First-principles data

c-boron arsenide, (110)-oriented surface, 20.4-Å-thick slab
functional: HSE06@PBE
theoretical band gap Eg: 1.1 eV
experimental value: BAs (cubic, F-43m): band gap 2.1 eV (single crystal, (110) face, approximate, interior of cleaved surface, p-type, possible tip-induced band bending, scanning tunnelling spectroscopy)

CaMg2CdN2I2 in Cmm2
functional: GGA-PBEsol
E_mix (ref. Mg3CdN2I2 and Ca3CdN2I2, both Cmm2): -5.505 meV atom⁻¹